Task: estimate the PBE result for the neutral point defect V_In (site 1 of 5) in Al1 In5 N6 (space group P3m1) (36-atom cell).
Answer: total magnetization of the cell 3 μB and highest spin moment of any atom 0.500 μB

Q: What does HSE06 give for Cd substituting for Ga (site 1 of 4) in Ga4Al2N3P3 (space group P3m1) (1 in 12) (remark: doubtful)?
A: The total magnetization of the cell is 0.500 μB and the highest spin moment of any atom is 0.085 μB.

Q: What does optB88-vdW give for the neutral point defect V_Bi in α-BiFeO3 (30-atom cell)?
A: The total magnetization of the cell is 1 μB and the highest spin moment of any atom is 3.613 μB.

Q: What does r²SCAN give for a vanadium-on-W substitution in Mo1 O6 W1 (space group Pm) (1 in 4) (remark: doubtful)?
A: The total magnetization of the cell is 0.335 μB and the highest spin moment of any atom is 0.037 μB.